Within PBEsol, Mn substituting for Al at the Σ5 (210)[001] symmetric tilt grain boundary in CsCl-type NiAl (1.36 solute atoms per nm²) is found to have a manganese solute magnetic moment of 3.32 Bohr magnetons.
Within PBEsol, Mn at the (11-24)[1-100] symmetric tilt grain boundary in hcp Ru (substituting for Ru, 1.55 solute atoms per nm²) is found to have a manganese solute magnetic moment of 3.04 Bohr magnetons.